First-principles data

We ran PET-MAD-S 1.6 (machine-learned potential) on hexagonal La2GaAl2Sn [P-6m2, No. 187] (P-6m2 ordered phase, 62% dissimilar pairs) and found that its energy difference ΔE with respect to the P-6m2 arrangement having 25% dissimilar-atom pairs is -19.13 meV/atom.
When orthorhombic MgSnO2 [Imma, No. 74] is calculated with rVV10, the ΔHf is -1.92 eV/atom.